DFT results

DFT-PBEsol run on C15 TaV₂ (Fd3̄m), substitutional magnesium on the tantalum site, 1 in 8 finished: mean density of states in a window of roughly ±0.4 eV centred on EF = 1.190 states/eV per atom
DFT-PBEsol run on Hf₂ScSi₂ (P4/mbm) finished: mean density of states in a window of roughly ±0.4 eV centred on EF = 0.796 states/eV per atom
r²SCAN+SOC run on AgGaLa₄ (P4/mcc), substitutional barium on the lanthanum site, 1 in 16 finished: mean density of states in a window of roughly ±0.4 eV centred on EF = 1.169 states/eV per atom
DFT (r2SCAN) run on Ag₂Al₂Cu₃ (R3m), neutral silver-on-aluminum antisite defect (next to 6 Al and 6 Cu), 28-atom cell finished: mean density of states in a window of roughly ±0.4 eV centred on EF = 0.280 states/eV per atom
DFT-PBEsol run on Nb₁₁Ta (P2/m) finished: mean density of states in a window of roughly ±0.4 eV centred on EF = 1.392 states/eV per atom
DFT (LDA) run on rock-salt cadmium(II) oxide, substitutional lutetium on the cadmium site, 12.5% Lu finished: mean density of states in a window of roughly ±0.4 eV centred on EF = 0.081 states/eV per atom
HSE12s run on Si₇Ti₁₀ (P3̄1m), substitutional gallium on the silicon site (12-fold site), 1 in 14 finished: mean density of states in a window of roughly ±0.4 eV centred on EF = 0.553 states/eV per atom
HSE12s run on Y8As4PSe3 (R-3m), neutral As interstitial, 32-atom cell finished: mean density of states in a window of roughly ±0.4 eV centred on EF = 0.230 states/eV per atom